First-principles data

Crystal  Space group  System  Functional  Remark  Quadrupole coupling eQVzz/h of ⁶⁹Ga [MHz]  Net spin on the atom (in its Voronoi cell) [electrons]
wurtzite GaN  -  Ta incorporated on the Ga sublattice, charge +1, spin 1/2, about Cs symmetry, nucleus: Ga with 4 N at 1.94 to 1.98 Å, 3.28 Å from the atom with the most spin, mean of 2 alike  PBEsol on HSE06 geometries  -  13.7  0.010
β-Ga2O3  C2/m  S incorporated on the O sublattice next to a Ga vacancy defect, charge 0, spin 1/2, on the Ga site with 4 O at a mean 1.84 Å and the O site with 3 Ga at a mean 1.87 Å, about C1 symmetry, nucleus: Ga with 3 O at 1.83 to 1.87 Å and 1 S at 2.30 Å, 2.3 Å from the atom with the most spin  r2SCAN on HSE06 geometries  a lower, rearranged state exists  37.4  0.008